DFT results

At the r²SCAN shifted to the HSE06 gap + SOC level, K5NpS6 (C2/m) shows a computed blueshift of the absorption onset from the bandgap of 0.04 eV, a direct-transition absorption onset at α = 10 × 10⁴ cm⁻¹ of 2.41 eV, an α_direct at λ = 589 nm of 0.34 per μm and an ideal solar cell efficiency η (thickness L = 0.5 μm, direct absorption) of 23.8 %.